- Sc4IrPt2Zn in R-3m: PBEsol mean density of states in a window of roughly ±0.4 eV centred on EF 0.584 states/eV per atom
- FeCu2Al2In2 in F222: vdW-DF-cx mean density of states in a window of roughly ±0.4 eV centred on EF 0.560 states/eV per atom, spin polarization near EF -50.27 %, max. atomic spin moment ms 1.411 μB
- Mn3Fe6CoNi5 in Cm: r2SCAN mean density of states in a window of roughly ±0.4 eV centred on EF 0.772 states/eV per atom, spin polarization near EF -54.58 %, max. atomic spin moment ms 3.405 μB
- ZnCo5Al3Si6 in P31m, pair in the far arrangement: PBEsol mean density of states in a window of roughly ±0.4 eV centred on EF 0.231 states/eV per atom
- α′-Ag3In, bismuth at the indium position, 1 in every 8 substituted: PBEsol+D3(BJ) (remark: doubtful) mean density of states in a window of roughly ±0.4 eV centred on EF 0.328 states/eV per atom
- Sr3Pd in Cmcm, Hf substituting for Sr (14-fold site), 1 in 18: SCAN+rVV10 mean density of states in a window of roughly ±0.4 eV centred on EF 0.831 states/eV per atom
- Zr3TaWC5 in Cm: vdW-DF-C09 mean density of states in a window of roughly ±0.4 eV centred on EF 0.275 states/eV per atom
- V3Se4 in C2/m: LDA mean density of states in a window of roughly ±0.4 eV centred on EF 0.699 states/eV per atom, spin polarization near EF 20.61 %, max. atomic spin moment ms 1.670 μB
- YIrSi in Pnma, neutral Si vacancy, 24-atom cell: PBEsol mean density of states in a window of roughly ±0.4 eV centred on EF 0.505 states/eV per atom
- LaRh6Se8 in R-3, neutral carbon interstitial, 30-atom supercell: HSE12s mean density of states in a window of roughly ±0.4 eV centred on EF 0.249 states/eV per atom
- NbCuAl2 in P4/mmm, neutral nitrogen interstitial, 32-atom supercell: PBEsol mean density of states in a window of roughly ±0.4 eV centred on EF 0.311 states/eV per atom
- Zr2TiPt9 in P-3m1: vdW-DF2 mean density of states in a window of roughly ±0.4 eV centred on EF 0.505 states/eV per atom